First-principles data

When substitutional Cr (Cr(Os)) in hexagonal osmium (P63/mmc) is calculated with r2SCAN, the Bader charge on Cr is 0.95 e, the atomic magnetic moment of chromium is 1.34 μB, the defect relaxation volume is -1.8 Å^3 and the minimum Cr-Os distance is 2.65 Å.
We ran r2SCAN on Cr diffusion via vacancies in cubic nickel monoaluminide (Pm-3m) (Al-site substitutional–vacancy pair, vacancy also on the Al site) and found that its q_Bader(Cr) at the transition state is 0.82 e, its μ(Cr) at the transition state is 3.46 μB, its defect relaxation volume in the saddle-point configuration is 1.2 Å^3 and its shortest Cr–Ni separation in the transition-state geometry is 2.37 Å.
We ran r2SCAN on Cr diffusion via vacancies in cubic ruthenium monosilicide (Pm-3m) (Si-site substitutional–vacancy pair, vacancy also on the Si site) and found that its q_Bader(Cr) at the transition state is 0.82 e, its μ(Cr) at the transition state is 3.12 μB, its defect relaxation volume in the saddle-point configuration is 3.1 Å^3 and its shortest Cr–Ru separation in the transition-state geometry is 2.34 Å.